| Compound | Space group | System | Functional | BEEF-vdW-computed energy of adsorption for H2O [eV] |
|---|---|---|---|---|
| bismuth arsenide (BiAs) | R3 | (0001) slab | BEEF-vdW, on RPBE's structures | -0.13 |